Computed values

At the PBEsol level, a Cu atom occupying a Zn lattice site (site 3 of 3) in Hg₃Zn₃S₄Se₂ (No. 25) (sublattice concentration 1/6) shows a theoretical HOMO-LUMO gap of 0.000 eV. At the HSE06 level, ordered HgSe₀.₁₂₅Te₀.₈₇₅ (No. 111) shows a theoretical HOMO-LUMO gap of 0.099 eV. According to r²SCAN+D3(BJ)-ATM, an O atom occupying a N lattice site (next to 4 Ga) in InGa₃N₂As₂ (No. 160) (doped with 25% oxygen) has a theoretical HOMO-LUMO gap of 0.000 eV. According to HSE06, a neutral Cd vacancy in CdSnAs₂ (No. 115) (32-atom simulation cell) (remark: doubtful: the moment doesn't fit the electron count, so bands are partly filled on this k-mesh) has a theoretical HOMO-LUMO gap of 0.000 eV, a net μ_spin per cell of 0.750 μ_B and a max. atomic spin moment ms of 0.052 μ_B. According to optB86b-vdW, a Ru atom occupying a Si lattice site in thortveitite-type Sc₂Si₂O₇ (sublattice concentration 1/8) has a theoretical HOMO-LUMO gap of 1.012 eV. According to DD-r²SCANH, a neutral Si vacancy (site 2 of 2) in LuSi₂NbO₈ (No. 82) (48-atom simulation cell) has a theoretical HOMO-LUMO gap of 3.538 eV, a net μ_spin per cell of 4 μ_B and a max. atomic spin moment ms of 0.823 μ_B. According to HSE06, Ge₄Si₃C₃ (No. 8) has a theoretical HOMO-LUMO gap of 0.000 eV. According to HSE06, a neutral In vacancy (site 1 of 8) in ordered InP₀.₈₇₅Sb₀.₁₂₅ (No. 160) (48-atom simulation cell) has a theoretical HOMO-LUMO gap of 0.000 eV and a max. atomic spin moment ms of 0.505 μ_B. At the rev-vdW-DF2 level, a Pd atom occupying an In lattice site in α-CuInSe₂ (sublattice concentration 1/8) shows a theoretical HOMO-LUMO gap of 0.000 eV. At the PBEsol level, a Ge atom occupying a Sb lattice site in BaSrSbI (No. 160) (sublattice concentration 1/7) shows a theoretical HOMO-LUMO gap of 0.000 eV. At the HSE03 level, Hf substituting for Cu in Cu2ZnSnSe4 (I-42m) (1 in 8) shows a theoretical HOMO-LUMO gap of 0.000 eV. At the HSE06+D3(BJ) level, a Sb atom occupying a Se lattice site (site 2 of 2) in ZrSe₂ (No. 186) (sublattice concentration 1/16) shows a theoretical HOMO-LUMO gap of 0.000 eV. According to r2SCAN, a neutral Ge vacancy in Ba₉Ge₄O (No. 12) (28-atom simulation cell) has a theoretical HOMO-LUMO gap of 0.000 eV. According to r2SCAN, In₆Ga₁₂As₃BiSb₁₄ (No. 157) has a theoretical HOMO-LUMO gap of 0.000 eV. According to PBEsol, a neutral Ga vacancy (site 2 of 2) in In4Ga2As5Sb (P1) (24-atom cell) has a theoretical HOMO-LUMO gap of 0.000 eV. At the Hartree-Fock level, a neutral Si vacancy (site 1 of 2) in TiSi₃O₈ (No. 5) (24-atom simulation cell) shows a theoretical HOMO-LUMO gap of 10.53 eV.